Calculated properties

According to PBEsol, monoclinic Nb4MoW3B4 (Cm) has a density of states within about 0.4 eV of the Fermi energy of 0.328 states/eV per atom and a formation energy referenced to the Cmcm phases of NbMoB and NbWB of -0.479 meV per atom.

At the WC level, a (11-20)-oriented film of La3ZnN (thickness ≈ 11 Å, indices referred to the ordered cell) shows a density of states within about 0.2 eV of the Fermi energy of 0.916 states/eV per atom.

According to r2SCAN, Sb substituting for Al in tetragonal manganese aluminum (P4/mmm) (substitution level 1/16) (remark: doubtful) has a cell spin magnetic moment of 40.37 Bohr magnetons.

According to HSE06, Hg substituting for Al in Ti2AgAl3 (R-3m) (1 in 12) has a density of states within about 0.4 eV of the Fermi energy of 0.340 states/eV per atom, a spin polarization near E_F of -30.00 %, a cell spin magnetic moment of 8.932 Bohr magnetons and a largest local magnetic moment (spin contribution) of 1.107 Bohr magnetons.

At the HSE06 level, a (0 1 0)-oriented monoclinic SrMnZrN3 surface (P21/m) (9.9-Å-thick slab) shows a magnetic moment of 0.39 μB/atom.

At the PBEsol level, Hg substituting for Zn (site 4 of 4) in Ir3Zn7 (P-1) (1 in 21) shows a ΔE_sub of 0.87 eV.

At the HSE06 level, a (0 1 0)-oriented monoclinic KAuCdS2 surface (P2/c) (5.3-Å-thick slab) shows a calculated smallest direct gap of 3.007 eV.

According to r2SCAN, Bi substituting for Hf (4-fold site) in tetragonal Hf3Ge2 (P4/mbm) (substitution level 1/18) has a density of states within about 0.4 eV of the Fermi energy of 0.521 states/eV per atom.

According to HSE06, a (1 0 0)-oriented tetragonal Mg2IrSi2 surface (P4/mbm) (15.5-Å-thick slab) has a calculated bandgap of 0.00 eV.

At the HSE06 level, a (1 0 0)-oriented tetragonal Sr2Sc2Bi2S surface (I4/mmm) (9.7-Å-thick slab) shows a density of states within about 0.2 eV of the Fermi energy of 0.690 states/eV per atom.

According to LDA, the (110) surface of MoCr4 (I4/m) (9.1 Å film) has a workfunction of 3.65 eV.

According to r2SCAN, a neutral missing Cr atom in rhombohedral Nb2CrFe3 (R-3m) (24-site supercell) (remark: doubtful) has a mean outward relaxation of the nearest neighbours around the defect of -0.150 Å and a maximum atomic displacement in the host lattice of 0.170 Å.

According to LDA, tetragonal RhPtNi2Ge2 (P4mm) has a density of states within about 0.4 eV of the Fermi energy of 0.498 states/eV per atom.

At the r2SCAN+rVV10 level, NiSn2 (Pnma) shows a ΔE_f of -0.09 eV per atom.

According to HSEsol, rhombohedral K3B6O10Br (R3m) has a calculated max. energy gap near E_F of 6.499 eV and a calculated electronic gap between occupied and empty levels of 6.499 eV.

According to r2SCAN+SOC, a (0 1 0)-oriented monoclinic Ba2InPbP surface (P21/m) (4.7-Å-thick slab) has an electron affinity of 1.89 eV.

According to PBEsol, Mo substituting for vanadium in cubic VInF3 (Pm-3m) (substitution level 1/6) (remark: doubtful) has a largest local magnetic moment (spin contribution) of 2.308 Bohr magnetons.

According to PBEsol, a (0 1 0)-oriented orthorhombic Pd5NiGeSi2 surface (Amm2) (5.6-Å-thick slab) has a calculated bandgap of 0.00 eV.

At the HSE06 level, Cd substituting for Al (next to 6 Al and 6 V) in tetragonal V2Al3 (P4/m) (substitution level 1/18) shows a density of states within about 0.4 eV of the Fermi energy of 0.421 states/eV per atom.

According to r2SCAN, a neutral In vacancy in Cu2InAlO4 (C2/m) (32-atom cell) has a calculated max. energy gap near E_F of 1.472 eV and a calculated electronic gap between occupied and empty levels of 0.000 eV.

At the r2SCAN level, As substituting for Cu in cupric molybdate-III (substitution level 1/4) (remark: not the ground state) shows a ΔE_sub of -0.11 eV.

At the r2SCAN+D4 level, a (0 0 1)-oriented monoclinic Ca2LaSbO6 surface (P21/c) (16.5-Å-thick slab) (remark: doubtful: the cells may differ in a second way, such as a distortion that only some of them made, so their differences needn't come from the stated change) shows a surface energy of 1.48 J/m^2.

According to r2SCAN, Ti substituting for Hf in tetragonal YHfGe (P4/nmm) (substitution level 1/8) has a cell length a of 4.158 Å, a cell parameter along the c axis of 7.839 Å, an average nearest-neighbor distance at the 8-coordinate dopant site of 2.885 Å and a volume change per atom of -1.008 %.

At the vdW-DF3-opt2 level, tetragonal Rh2Zn (I4/mmm) (remark: doubtful: it includes the strain energy of another functional's geometry) shows a ΔE_f of -0.18 eV per atom.

At the HSE06 level, a (110) film of Nb8Pt (about 14 Å thick, with Ta for the outermost Nb) shows a workfunction of 4.88 eV.

At the rMS-RPBEl level, a (11-20)-oriented rhombohedral CoPtNiSi3 surface (R3m) (7.4-Å-thick slab) (remark: doubtful: the cells may differ in a second way, such as a distortion that only some of them made, so their differences needn't come from the stated change) shows a workfunction of 4.76 eV.

According to r2SCAN, a (10-10)-oriented hexagonal TiCu2 surface (P6/mmm) (3.6-Å-thick slab) has a ⟨d_NN⟩ of 2.483 Å, a slab thickness between the outermost nuclei of 2.461 Å and a min. internuclear distance of 2.461 Å.

At the r2SCAN+SOC level, S substituting for C (6-fold site) in trigonal Nb2VCN2 (P3m1) (substitution level 1/8) shows a density of states within about 0.4 eV of the Fermi energy of 0.405 states/eV per atom.

At the rVV10 level, monoclinic Hf2TeSe5 (Pm) shows a ΔE_f of -0.90 eV per atom.

At the PBEsol level, a (0 1 0)-oriented orthorhombic ScZr4In surface (Cmmm) (7.1-Å-thick slab) shows a surface energy of 2.02 J/m^2.

At the PBEsol level, Al substituting for Ni (next to 4 Fe and 8 Ni) in FePtPdNi5 (P4/mmm) (1 in 20) shows a density of states within about 0.4 eV of the Fermi energy of 1.145 states/eV per atom, a spin polarization near E_F of -37.93 %, a cell spin magnetic moment of 23.45 Bohr magnetons and a largest local magnetic moment (spin contribution) of 2.830 Bohr magnetons.

At the vdW-DF3-opt1 level, a (1 0 0)-oriented tetragonal Ag2Zn2Sn surface (P4/mbm) (3.9-Å-thick slab) (remark: doubtful: it includes the strain energy of another functional's geometry) shows a surface energy of 0.88 J/m^2.